Relaxed structures from a DFT study of these cases:
- P on Si's site with added H near the interface of nitrided SiO2 on the polar faces of 4H-SiC
- P on Si's site near the interface of nitrided SiO2 on the polar faces of 4H-SiC

They can include metastable forms and reference structures, such as a clean host or a free molecule. Learned potentials proposed many of the starting structures, and made any amorphous part.

A periodic cell (C83H3N13O62PSi121, net moment 1 μB), relaxed in r2SCAN:
283
Lattice="11.0972 0 0 -0.4268 11.089 0 -0.4669 -0.38 26.8402" pbc="T T T"
C 7.985 0.695 0.547
C 2.026 2.054 0.713
C 3.287 7.283 0.698
C 0.208 7.942 0.689
C 10.129 2.934 0.798
C 6.341 6.51 0.758
N 5.005 1.371 0.925
C 1.214 5.052 0.864
N 8.374 8.78 0.888
N 5.405 9.559 0.867
N 2.449 10.242 0.941
N 10.543 10.965 0.899
N 7.093 3.601 0.972
N 4.193 4.278 0.974
N 9.25 5.817 1.007
Si 9.728 1.13 1.31
Si 5.027 7.847 1.284
Si 1.994 8.544 1.335
Si 10.046 9.282 1.298
Si 7.102 10.001 1.256
Si 1.577 0.318 1.362
Si 6.681 1.896 1.355
Si 3.757 2.581 1.365
Si 0.763 3.326 1.426
Si 8.775 4.128 1.434
Si 5.842 4.77 1.438
Si 2.944 5.508 1.428
Si 8.049 7.07 1.407
Si 4.138 10.752 1.364
Si -0.159 6.243 1.468
C 9.683 1.127 3.214
C 6.709 1.85 3.245
C 4.994 7.765 3.2
C 1.992 8.49 3.232
C 10.126 9.231 3.212
C 7.129 10.022 3.186
C 1.578 0.372 3.251
C 3.712 2.584 3.261
C 0.745 3.327 3.293
C 8.831 4.081 3.301
C 5.856 4.821 3.304
C 2.882 5.557 3.295
C -0.119 6.28 3.319
C 7.98 7.05 3.281
C 4.142 10.726 3.251
Si 8.838 10.479 3.847
Si 6.276 0.133 3.878
Si 3.287 0.862 3.891
Si 0.3 1.596 3.885
Si 8.407 2.345 3.889
Si 5.426 3.082 3.901
Si 2.454 3.822 3.914
Si 10.546 4.554 3.923
Si 7.557 5.321 3.923
Si 4.583 6.055 3.907
Si 1.591 6.778 3.907
Si 9.69 7.531 3.906
Si 6.7 8.29 3.861
Si 3.711 8.999 3.863
Si 0.721 9.732 3.873
C 6.277 0.129 5.781
C 3.291 0.864 5.788
C 0.301 1.599 5.778
C 8.413 2.342 5.785
C 5.432 3.084 5.791
C 2.448 3.825 5.799
C 10.549 4.56 5.803
C 7.558 5.315 5.806
C 4.58 6.054 5.796
C 1.588 6.78 5.799
C 9.689 7.528 5.795
C 6.696 8.273 5.772
C 3.713 8.995 5.773
C 0.728 9.727 5.773
C 8.837 10.471 5.755
Si 1.582 0.362 6.396
Si 9.691 1.101 6.393
Si 6.708 1.851 6.415
Si 3.727 2.591 6.412
Si 0.736 3.326 6.406
Si 8.834 4.075 6.407
Si 5.852 4.815 6.423
Si 2.876 5.554 6.418
Si -0.127 6.294 6.411
Si 7.979 7.041 6.419
Si 4.995 7.775 6.417
Si 2.009 8.503 6.415
Si 10.118 9.25 6.409
Si 7.13 9.989 6.403
Si 4.143 10.72 6.41
C 1.585 0.358 8.28
C 9.691 1.097 8.277
C 6.707 1.854 8.307
C 3.732 2.595 8.294
C 0.736 3.328 8.29
C 8.829 4.08 8.283
C 5.848 4.813 8.314
C 2.877 5.554 8.302
C -0.131 6.298 8.292
C 7.982 7.038 8.316
C 4.992 7.77 8.314
C 2.007 8.503 8.316
C 10.121 9.252 8.307
C 7.129 9.986 8.301
C 4.143 10.719 8.31
Si -0.115 -0.112 8.933
Si 7.987 0.62 8.934
Si 4.999 1.359 8.94
Si 2.032 2.073 8.89
Si 10.096 2.83 8.872
Si 7.132 3.585 8.938
Si 1.163 5.082 8.899
Si 9.268 5.796 8.935
Si 6.272 6.539 8.946
Si 0.295 8.013 8.945
Si 8.414 8.766 8.94
Si 5.423 9.488 8.948
Si 2.433 10.225 8.945
Si 4.144 4.318 8.954
Si 3.287 7.273 8.958
C 10.09 2.829 10.725
C -0.104 -0.103 10.845
C 7.989 0.624 10.834
C 4.995 1.361 10.836
C 2.041 2.062 10.756
C 7.138 3.591 10.835
C 1.163 5.092 10.768
C 9.273 5.793 10.84
C 6.275 6.54 10.845
C 8.42 8.775 10.844
C 4.145 4.318 10.866
C 3.277 7.266 10.876
C 0.285 8.009 10.859
C 5.418 9.48 10.853
C 2.429 10.215 10.857
Si 0.731 3.32 11.177
Si 9.706 1.14 11.441
Si 6.702 1.865 11.445
Si 8.865 4.054 11.445
Si 7.993 7.041 11.44
Si 1.609 0.381 11.491
Si 3.699 2.583 11.473
Si 5.864 4.814 11.482
Si 2.842 5.532 11.499
Si -0.121 6.266 11.493
Si 4.985 7.747 11.495
Si 1.983 8.497 11.471
Si 10.131 9.269 11.461
Si 7.124 9.995 11.459
Si 4.14 10.724 11.465
C 0.736 3.287 12.907
C 9.719 1.163 13.34
C 6.68 1.874 13.319
C 7.998 7.058 13.308
C 3.673 2.594 13.387
C 8.9 4.042 13.37
C 5.901 4.822 13.402
C 2.819 5.503 13.436
C 4.96 7.715 13.418
C 1.93 8.521 13.393
C 10.163 9.314 13.41
C 7.128 9.998 13.353
C 4.149 10.702 13.36
C 1.584 0.348 13.519
C -0.129 6.233 13.456
Si 8.4 2.351 13.928
Si 2.211 3.721 13.922
Si -0.377 4.356 13.921
Si 7.66 5.323 13.932
Si 3.701 8.99 13.931
Si 6.263 0.15 13.96
Si 3.346 0.865 14.008
Si 0.338 1.8 13.954
Si 5.415 3.115 14.001
Si 9.682 7.559 13.951
Si 6.695 8.258 13.982
Si 8.812 10.563 13.97
Si 4.549 5.955 14.061
Si 1.556 6.711 14.095
P 0.704 9.737 14.056
C 0.728 3.275 15.232
O 7.951 5.456 15.55
H 6.702 8.245 15.463
O 3.635 0.946 15.641
O 8.386 2.187 15.572
O 3.5 8.936 15.555
O 8.548 10.733 15.603
N 6.299 0.402 15.707
O 4.551 5.682 15.707
N 9.499 7.784 15.663
N 0.735 9.425 15.736
N 5.37 3.096 15.765
N 1.637 6.799 15.873
Si 7.917 0.757 16.209
Si 5.05 1.456 16.305
H 0.708 3.257 16.322
Si 2.154 8.429 16.287
Si 8.976 6.333 16.439
Si 5.014 4.495 16.739
O 10.352 5.47 16.726
Si 10.455 8.798 16.674
Si 0.607 6.279 17.189
O 6.132 5.175 17.713
O 0.05 7.735 17.696
O 7.913 0.878 17.788
O 3.922 3.941 17.847
O 8.216 6.803 17.756
O 2.565 8.499 17.819
O 9.797 9.743 17.802
O 4.89 1.513 17.923
Si 6.872 6.356 18.528
O 1.16 5.691 18.613
O 5.945 7.677 18.698
O 0.278 0.687 18.848
Si 4.001 2.6 18.769
O 2.511 2.023 19.001
Si 10.019 10.493 19.218
Si 7.619 0.384 19.288
O 6.02 10.345 19.331
Si 2.457 8.889 19.371
O 2.076 10.459 19.408
Si 1.715 0.775 19.602
Si 5.529 8.841 19.748
O 8.997 -0.269 19.782
O 7.441 5.813 19.932
Si 0.681 6.396 20.038
O 3.937 8.782 19.992
O 10.14 6.23 20.116
O 1.421 7.861 20.09
O 7.426 1.731 20.153
O 4.647 2.814 20.225
O -0.37 9.823 20.552
Si 8.806 5.526 20.755
O 8.934 3.898 20.87
O 6.217 8.448 21.149
O 1.396 0.887 21.199
Si 7.931 2.711 21.354
O 1.195 5.669 21.393
Si 5.139 2.617 21.75
Si 0.205 10.675 21.837
O 6.56 3.384 21.918
O 5.445 1.072 22.155
O 8.57 6.146 22.217
O 7.58 10.433 22.156
O 8.669 1.835 22.504
Si 6.598 9.207 22.509
O 10.514 0.014 22.785
O 3.99 3.118 22.754
O 1.267 9.903 22.789
Si 8.963 0.321 23.009
Si 1.294 5.784 23.001
O 5.302 9.808 23.256
O 2.346 6.925 23.445
Si 5.277 0.239 23.536
O 1.836 4.372 23.537
Si 7.728 6.613 23.495
O 7.338 8.167 23.453
O 6.395 5.708 23.663
O -0.101 6.122 23.731
O 3.714 0.233 23.858
Si 3.185 3.66 24.038
Si 2.037 10.359 24.152
O 8.608 0 24.571
O 4.591 7.318 24.691
O 6.133 0.869 24.779
O 4.198 4.681 24.778
Si 5.297 5.861 24.83
O 8.635 6.532 24.808
Si 2.994 7.526 24.792
O 2.579 9.063 24.925
O 1.502 0.13 25.116
O 2.644 2.533 25.064
Si 10.124 6.045 25.096
O -0.057 2.153 25.203
O 8.268 2.359 25.346
Si 7.595 0.86 25.519
O 9.978 4.462 25.455
Si 1.42 1.649 25.679
Si 9.732 2.904 25.821
O 2.527 6.703 26.118
O -0.288 7.139 26.117
O 6.131 5.861 26.206
H 0.792 4.679 26.614

A periodic cell (C83H3N13O62PSi121, charge +1), relaxed in r2SCAN:
283
Lattice="11.0972 0 0 -0.4268 11.089 0 -0.4669 -0.38 26.8402" pbc="T T T"
C 7.981 0.698 0.546
C 2.023 2.055 0.712
C 3.283 7.285 0.696
C 0.205 7.944 0.687
C 10.125 2.936 0.796
C 6.338 6.511 0.756
N 5.001 1.373 0.926
C 1.211 5.054 0.864
N 8.371 8.781 0.889
N 5.402 9.561 0.868
N 2.446 10.245 0.942
N 10.539 10.966 0.898
N 7.091 3.603 0.973
N 4.19 4.279 0.974
N 9.246 5.819 1.009
Si 9.725 1.131 1.306
Si 5.024 7.848 1.278
Si 1.99 8.546 1.331
Si 10.042 9.284 1.293
Si 7.1 10.003 1.252
Si 1.573 0.32 1.356
Si 6.677 1.897 1.35
Si 3.753 2.583 1.359
Si 0.76 3.327 1.423
Si 8.773 4.131 1.429
Si 5.838 4.772 1.434
Si 2.941 5.51 1.424
Si 8.045 7.071 1.403
Si 4.135 10.753 1.359
Si -0.162 6.245 1.464
C 9.68 1.128 3.214
C 6.706 1.851 3.244
C 4.99 7.767 3.199
C 1.989 8.492 3.231
C 10.122 9.233 3.211
C 7.125 10.023 3.186
C 1.574 0.373 3.25
C 3.709 2.586 3.26
C 0.742 3.328 3.293
C 8.827 4.082 3.3
C 5.852 4.822 3.304
C 2.879 5.558 3.295
C -0.123 6.281 3.318
C 7.977 7.051 3.281
C 4.139 10.728 3.25
Si 8.834 10.481 3.841
Si 6.273 0.134 3.874
Si 3.284 0.864 3.887
Si 0.296 1.599 3.88
Si 8.403 2.347 3.886
Si 5.422 3.084 3.896
Si 2.45 3.823 3.91
Si 10.544 4.555 3.919
Si 7.553 5.323 3.919
Si 4.58 6.057 3.902
Si 1.588 6.78 3.904
Si 9.687 7.532 3.902
Si 6.696 8.292 3.857
Si 3.707 9 3.859
Si 0.718 9.733 3.869
C 6.273 0.131 5.781
C 3.287 0.867 5.787
C 0.297 1.601 5.778
C 8.408 2.344 5.784
C 5.428 3.087 5.79
C 2.444 3.828 5.799
C 10.545 4.561 5.803
C 7.554 5.318 5.805
C 4.576 6.057 5.795
C 1.584 6.784 5.799
C 9.685 7.53 5.794
C 6.691 8.276 5.772
C 3.708 8.997 5.773
C 0.724 9.73 5.772
C 8.833 10.473 5.754
Si 1.578 0.364 6.389
Si 9.686 1.104 6.386
Si 6.704 1.853 6.41
Si 3.724 2.594 6.406
Si 0.732 3.328 6.403
Si 8.83 4.077 6.401
Si 5.848 4.817 6.416
Si 2.872 5.556 6.411
Si -0.131 6.296 6.404
Si 7.975 7.044 6.412
Si 4.991 7.777 6.412
Si 2.005 8.506 6.412
Si 10.114 9.251 6.401
Si 7.126 9.992 6.399
Si 4.139 10.723 6.404
C 1.582 0.359 8.278
C 9.686 1.099 8.273
C 6.703 1.856 8.307
C 3.729 2.597 8.293
C 0.733 3.329 8.293
C 8.824 4.082 8.281
C 5.844 4.815 8.312
C 2.874 5.556 8.3
C -0.136 6.3 8.289
C 7.978 7.039 8.314
C 4.988 7.771 8.313
C 2.003 8.505 8.32
C 10.116 9.253 8.304
C 7.125 9.988 8.303
C 4.139 10.721 8.309
Si -0.121 -0.111 8.919
Si 7.983 0.623 8.929
Si 4.995 1.361 8.933
Si 2.031 2.072 8.883
Si 10.09 2.832 8.864
Si 7.127 3.587 8.931
Si 4.141 4.32 8.945
Si 1.16 5.086 8.889
Si 9.264 5.798 8.927
Si 6.268 6.54 8.94
Si 0.289 8.013 8.937
Si 8.41 8.766 8.933
Si 5.419 9.489 8.94
Si 2.43 10.23 8.938
Si 3.284 7.273 8.951
C 10.083 2.829 10.72
C -0.113 -0.103 10.837
C 7.985 0.628 10.834
C 4.99 1.362 10.836
C 2.041 2.057 10.756
C 7.134 3.592 10.833
C 1.16 5.094 10.76
C 9.268 5.795 10.837
C 6.27 6.54 10.843
C 8.417 8.774 10.842
C 5.414 9.479 10.85
C 4.141 4.321 10.864
C 3.272 7.267 10.875
C 0.278 8.008 10.858
C 2.425 10.224 10.861
Si 0.726 3.322 11.159
Si 9.703 1.139 11.434
Si 6.697 1.869 11.442
Si 8.86 4.057 11.437
Si 7.986 7.04 11.434
Si 10.123 9.275 11.45
Si 1.586 0.379 11.472
Si 3.701 2.591 11.465
Si 5.86 4.815 11.48
Si 2.839 5.532 11.492
Si -0.125 6.263 11.483
Si 4.984 7.747 11.491
Si 1.978 8.498 11.462
Si 7.12 9.996 11.456
Si 4.145 10.724 11.457
C 0.734 3.299 12.889
C 9.722 1.163 13.34
C 6.68 1.879 13.316
C 7.997 7.059 13.302
C 3.671 2.592 13.383
C 8.897 4.044 13.362
C 5.897 4.827 13.4
C 2.816 5.505 13.436
C 4.955 7.72 13.418
C 1.929 8.522 13.383
C 10.163 9.315 13.402
C 7.123 9.999 13.35
C 4.144 10.71 13.355
C 1.578 0.346 13.523
C -0.131 6.239 13.451
Si 0.338 1.823 13.926
Si 8.398 2.356 13.935
Si 2.205 3.724 13.907
Si -0.383 4.362 13.911
Si 7.658 5.325 13.931
Si 3.696 8.995 13.932
Si 6.264 0.16 13.96
Si 3.345 0.868 14.031
Si 5.417 3.119 14.004
Si 9.676 7.559 13.961
Si 6.694 8.259 13.981
P 0.712 9.72 14.046
Si 8.802 10.564 13.963
Si 4.547 5.957 14.066
Si 1.554 6.716 14.099
C 0.724 3.285 15.216
O 7.955 5.457 15.545
H 6.702 8.246 15.461
O 8.391 2.188 15.573
O 3.488 8.953 15.551
O 8.558 10.739 15.595
N 6.302 0.408 15.704
O 3.64 0.951 15.651
O 4.544 5.679 15.705
N 9.487 7.792 15.662
N 0.719 9.434 15.72
N 5.37 3.101 15.763
N 1.637 6.815 15.869
Si 7.922 0.757 16.215
Si 5.058 1.464 16.318
H 0.703 3.262 16.305
Si 2.144 8.445 16.291
Si 8.976 6.333 16.443
Si 5.016 4.5 16.747
O 10.36 5.477 16.704
Si 10.441 8.806 16.675
Si 0.607 6.287 17.191
O 6.139 5.184 17.706
O 0.047 7.744 17.685
O 7.913 0.877 17.789
O 3.925 3.943 17.847
O 8.223 6.801 17.759
O 2.549 8.528 17.817
O 9.793 9.756 17.798
O 4.898 1.522 17.929
Si 6.877 6.359 18.536
O 1.159 5.7 18.61
O 5.955 7.682 18.694
O 0.291 0.688 18.84
Si 4.006 2.608 18.783
O 2.518 2.029 19.009
Si 10.024 10.502 19.221
Si 7.621 0.388 19.298
O 6.024 10.348 19.332
Si 2.457 8.9 19.381
O 2.088 10.47 19.427
Si 1.719 0.784 19.613
O 9.004 -0.259 19.783
Si 5.534 8.843 19.75
O 7.444 5.81 19.934
Si 0.682 6.399 20.044
O 3.942 8.776 19.982
O 10.142 6.233 20.113
O 1.42 7.865 20.084
O 7.429 1.74 20.153
O 4.659 2.829 20.231
O -0.364 9.826 20.549
Si 8.81 5.528 20.761
O 8.941 3.901 20.873
O 1.384 0.897 21.205
O 6.217 8.447 21.15
Si 7.938 2.714 21.36
O 1.199 5.672 21.394
Si 5.146 2.624 21.759
Si 0.204 10.675 21.841
O 6.569 3.387 21.927
O 5.446 1.076 22.155
O 8.572 6.153 22.219
O 7.573 10.438 22.153
O 8.68 1.835 22.503
Si 6.595 9.21 22.51
O 10.511 -0.001 22.79
O 3.995 3.124 22.759
O 1.272 9.905 22.786
Si 8.961 0.319 23.008
Si 1.297 5.786 23.003
O 5.297 9.809 23.255
O 2.349 6.927 23.447
Si 5.274 0.242 23.534
O 1.837 4.373 23.539
Si 7.727 6.619 23.495
O 7.338 8.174 23.455
O 6.394 5.714 23.663
O -0.099 6.124 23.732
O 3.711 0.238 23.859
Si 3.187 3.664 24.041
Si 2.037 10.361 24.152
O 8.604 0.001 24.572
O 4.591 7.322 24.704
O 6.128 0.871 24.781
O 4.197 4.685 24.785
Si 5.297 5.864 24.83
O 8.634 6.537 24.81
Si 2.994 7.53 24.793
O 2.578 9.066 24.928
O 1.5 0.131 25.116
O 2.645 2.537 25.069
Si 10.123 6.048 25.093
O -0.059 2.157 25.204
O 8.264 2.362 25.346
Si 7.59 0.863 25.513
O 9.975 4.466 25.459
Si 1.419 1.651 25.674
Si 9.729 2.908 25.816
O 2.521 6.706 26.119
O -0.289 7.14 26.119
O 6.135 5.859 26.207
H 0.788 4.68 26.614

A periodic cell (C83H3N13O62PSi121, charge +1), relaxed in HSE06:
283
Lattice="11.0972 0 0 -0.4268 11.089 0 -0.4669 -0.38 26.8402" pbc="T T T"
C 7.989 0.696 0.564
C 2.032 2.057 0.73
C 3.289 7.289 0.707
C 0.205 7.94 0.696
C 10.131 2.935 0.821
C 6.338 6.513 0.767
C 1.215 5.055 0.887
N 8.374 8.782 0.914
N 5.406 9.562 0.895
N 10.545 10.965 0.922
N 5.007 1.372 0.952
N 7.096 3.603 0.998
N 4.195 4.28 1
N 9.248 5.819 1.035
N 2.451 10.244 0.966
Si 9.731 1.129 1.326
Si 5.027 7.85 1.304
Si 1.992 8.545 1.349
Si 10.047 9.283 1.313
Si 7.104 10.003 1.275
Si 1.578 0.32 1.375
Si 6.683 1.897 1.37
Si 3.761 2.584 1.383
Si 0.767 3.327 1.443
Si 2.947 5.513 1.442
Si 8.046 7.072 1.422
Si 4.14 10.753 1.384
Si 8.776 4.131 1.453
Si 5.843 4.773 1.455
Si -0.161 6.244 1.485
C 9.684 1.128 3.231
C 4.993 7.768 3.218
C 1.992 8.492 3.246
C 10.126 9.233 3.227
C 7.129 10.024 3.204
C 1.579 0.374 3.266
C 6.711 1.851 3.261
C 3.713 2.586 3.278
C 0.747 3.328 3.31
C 8.831 4.082 3.32
C 5.856 4.824 3.321
C 2.882 5.56 3.312
C -0.12 6.282 3.337
C 7.978 7.052 3.297
C 4.142 10.728 3.27
Si 6.277 0.135 3.89
Si 3.287 0.864 3.902
Si 0.3 1.599 3.894
Si 8.407 2.347 3.901
Si 5.427 3.084 3.91
Si 2.454 3.825 3.924
Si 10.548 4.555 3.933
Si 7.556 5.324 3.934
Si 4.583 6.058 3.917
Si 1.591 6.781 3.918
Si 9.689 7.533 3.915
Si 6.698 8.293 3.872
Si 3.709 9 3.874
Si 0.722 9.733 3.882
Si 8.838 10.481 3.855
C 6.276 0.132 5.793
C 3.29 0.868 5.798
C 0.299 1.601 5.788
C 8.411 2.344 5.795
C 5.432 3.087 5.8
C 2.447 3.829 5.809
C 10.549 4.562 5.814
C 7.556 5.319 5.816
C 4.579 6.058 5.806
C 1.587 6.784 5.81
C 9.687 7.531 5.804
C 6.694 8.277 5.782
C 3.71 8.998 5.784
C 0.726 9.73 5.782
C 8.835 10.473 5.764
Si 1.581 0.364 6.396
Si 9.689 1.103 6.393
Si 6.706 1.854 6.418
Si 3.727 2.595 6.413
Si 0.736 3.328 6.41
Si 8.832 4.078 6.408
Si 5.851 4.818 6.424
Si 2.875 5.557 6.418
Si -0.129 6.297 6.41
Si 7.977 7.045 6.42
Si 4.993 7.778 6.42
Si 2.007 8.507 6.42
Si 10.116 9.252 6.409
Si 7.128 9.992 6.407
Si 4.141 10.723 6.412
C 1.584 0.358 8.281
C 9.688 1.098 8.277
C 6.705 1.857 8.312
C 3.732 2.598 8.297
C 0.736 3.329 8.298
C 8.826 4.083 8.284
C 5.846 4.815 8.317
C 2.876 5.557 8.303
C -0.134 6.301 8.292
C 7.98 7.04 8.319
C 4.99 7.772 8.318
C 2.005 8.505 8.325
C 10.118 9.254 8.309
C 7.127 9.989 8.307
C 4.141 10.722 8.314
Si -0.118 -0.11 8.921
Si 7.985 0.624 8.93
Si 4.997 1.362 8.935
Si 2.034 2.071 8.883
Si 10.091 2.832 8.862
Si 7.129 3.587 8.933
Si 4.143 4.321 8.948
Si 1.162 5.088 8.888
Si 9.266 5.798 8.928
Si 6.27 6.54 8.941
Si 0.29 8.014 8.939
Si 8.412 8.767 8.935
Si 5.421 9.489 8.942
Si 2.432 10.23 8.941
Si 3.286 7.274 8.953
C 10.082 2.828 10.715
C -0.111 -0.103 10.835
C 7.987 0.629 10.832
C 4.991 1.362 10.834
C 2.044 2.055 10.752
C 7.135 3.593 10.831
C 1.162 5.096 10.755
C 9.27 5.795 10.834
C 6.271 6.54 10.841
C 8.418 8.775 10.84
C 5.415 9.479 10.848
C 4.142 4.322 10.862
C 3.273 7.267 10.873
C 0.278 8.008 10.856
C 2.426 10.224 10.859
Si 0.728 3.322 11.142
Si 9.704 1.14 11.427
Si 6.698 1.87 11.435
Si 8.861 4.057 11.431
Si 7.988 7.04 11.426
Si 10.124 9.275 11.444
Si 7.12 9.997 11.449
Si 1.587 0.379 11.471
Si 3.702 2.592 11.46
Si 5.862 4.816 11.476
Si 2.84 5.532 11.488
Si -0.124 6.263 11.479
Si 4.985 7.747 11.487
Si 1.979 8.498 11.456
Si 4.146 10.724 11.451
C 0.734 3.299 12.87
C 9.724 1.164 13.331
C 6.68 1.881 13.307
C 7.998 7.061 13.291
C 7.121 10.001 13.339
C 4.144 10.709 13.345
C 3.67 2.595 13.374
C 8.9 4.044 13.352
C 5.9 4.827 13.393
C 2.816 5.503 13.428
C -0.131 6.237 13.441
C 4.955 7.718 13.41
C 1.927 8.522 13.373
C 10.165 9.317 13.393
C 1.578 0.344 13.512
Si 6.264 0.162 13.947
Si 0.34 1.824 13.905
Si 8.399 2.355 13.922
Si 2.202 3.724 13.888
Si -0.381 4.361 13.894
Si 7.663 5.327 13.919
Si 9.678 7.56 13.949
Si 3.694 8.994 13.92
Si 3.345 0.869 14.016
Si 5.416 3.12 13.995
Si 6.695 8.26 13.967
P 0.713 9.719 14.032
Si 8.8 10.565 13.951
Si 4.547 5.954 14.058
Si 1.552 6.716 14.088
C 0.724 3.283 15.188
H 6.705 8.251 15.446
O 7.967 5.463 15.527
O 3.483 8.949 15.535
O 3.642 0.954 15.633
O 8.392 2.188 15.558
N 9.49 7.796 15.649
O 8.552 10.742 15.58
N 6.3 0.414 15.687
O 4.54 5.67 15.694
N 0.721 9.431 15.697
N 5.367 3.103 15.752
N 1.633 6.813 15.856
Si 7.919 0.761 16.196
Si 5.056 1.467 16.3
H 0.703 3.259 16.275
Si 2.138 8.442 16.27
Si 8.981 6.338 16.429
Si 5.019 4.499 16.739
O 10.362 5.481 16.691
Si 10.45 8.808 16.658
Si 0.605 6.289 17.18
O 6.14 5.191 17.691
O 8.219 6.804 17.739
O 0.048 7.744 17.667
O 7.908 0.878 17.769
O 3.939 3.941 17.849
O 2.538 8.535 17.794
O 9.834 9.771 17.782
O 4.893 1.521 17.909
Si 6.88 6.36 18.524
O 1.151 5.703 18.601
O 5.959 7.679 18.696
O 0.276 0.71 18.847
Si 4.004 2.598 18.771
O 2.513 2.025 18.979
Si 10.028 10.509 19.213
Si 7.619 0.376 19.271
O 6.016 10.345 19.302
Si 2.448 8.903 19.356
O 2.068 10.47 19.405
Si 1.714 0.789 19.599
Si 5.526 8.848 19.735
O 8.564 10.795 19.745
O 7.456 5.81 19.917
Si 0.68 6.402 20.037
O 3.933 8.782 19.95
O 7.437 1.718 20.139
O 10.144 6.222 20.114
O 1.413 7.87 20.061
O 4.639 2.79 20.229
O -0.364 9.855 20.552
Si 8.812 5.511 20.75
O 8.936 3.885 20.844
O 6.195 8.476 21.144
O 1.402 0.91 21.192
Si 7.933 2.704 21.338
O 1.198 5.698 21.396
Si 5.144 2.613 21.754
Si 0.21 10.705 21.839
O 6.563 3.384 21.888
O 5.458 1.078 22.178
O 8.571 6.111 22.217
O 7.608 10.426 22.151
O 8.658 1.837 22.498
Si 6.613 9.214 22.503
O 10.521 0.046 22.783
O 4.007 3.122 22.762
O 1.27 9.938 22.793
Si 8.966 0.33 23.007
Si 1.301 5.786 23.006
O 5.338 9.82 23.276
O 7.355 8.154 23.419
O 1.851 4.369 23.512
Si 7.737 6.603 23.49
O 2.344 6.924 23.466
Si 5.294 0.243 23.555
O 6.403 5.71 23.686
O -0.087 6.107 23.755
O 3.732 0.224 23.877
Si 3.194 3.667 24.036
Si 2.041 10.37 24.16
O 8.608 0.011 24.568
O 4.588 7.324 24.696
O 6.14 0.874 24.803
O 4.197 4.691 24.781
Si 5.295 5.87 24.84
O 8.648 6.54 24.802
Si 2.994 7.533 24.803
O 2.562 9.064 24.927
O 1.517 0.147 25.128
O 2.646 2.552 25.072
Si 10.128 6.047 25.11
O -0.046 2.171 25.232
O 8.28 2.358 25.37
Si 7.603 0.863 25.527
O 9.974 4.472 25.492
Si 1.432 1.663 25.69
Si 9.738 2.911 25.843
O 2.543 6.725 26.144
O -0.296 7.135 26.145
O 6.108 5.873 26.228
H 0.786 4.681 26.638
